Simulation summary

Au2CuSn3 (space group C2/m), +0.5% biaxial strain in the (001) plane | DFT-PBE | maximum distance from Au to its first-shell neighbors 2.968 angstrom | (001) out-of-plane strain -0.555 %